[Fe(C4H5NO4)(H2O)3]+ (solvent: water) (octahedral, sextet, ligand bound by 1 amine N and 2 carboxyl O; ligand, in any protonation state: L-aspartate) was studied in B3LYP-D4/C-PCM with 12 explicit outer waters, where its average bond distance between Fe and the carboxyl O of the ligand equals 1.992 Å, its avg. d(Fe–N_amine) equals 2.142 Å, its average iron–water bond length equals 2.055 Å, its hydrogen-bond number NHB (donor: solute, acceptor: outer waters) equals 8 and its number of H-bonds accepted by the solute from the outer waters equals 3.